Computed values

* Ba4TiTa3O12 (P4/mmm): r2SCAN (remark: metallic, and in good metals electrons carry most of the heat) average sound velocity v<sub>m</sub> 3.98 km s⁻¹, max. P-wave velocity V<sub>P</sub> over all directions 6.64 km s⁻¹, slowest speed of sound in any crystal direction 3.41 km s⁻¹, characteristic acoustic impedance of the polycrystalline material 50.6 MRayl, Cahill's glass limit of the phonon thermal conductivity at room temperature 1.11 W/m·K